Computed values

transition-state theory on optB88-vdW//r²SCAN+rVV10 (no better than guessing on published processes) gives the initial uptake of RuO4 after the inhibitor pivalic acid (100 Pa; a layer with a one-molecule gap in each cell wherever it stays) on bare TiN(100) vs. a-SiO2, σ(OH) = 4.1 nm⁻² (precursor partial pressure 10 Pa) (remark: r2SCAN+rVV10 missed its lab check on sticking probabilities; first steps on ideal surfaces, not a film's selectivity; one patch of a glass that a learned potential made; the limits are for a further step that takes 1 s or no time; the slab has a lower form; this approach missed its lab check on selectivity; uptake on TiN(100) is rough) a lower limit of log10 of the uptake rate on TiN(100) over that on SiO2 at 150 °C of 10.1 and a log10 of the TiN(100)/SiO2 uptake rate ratio, upper limit, at 150 °C of 22.2.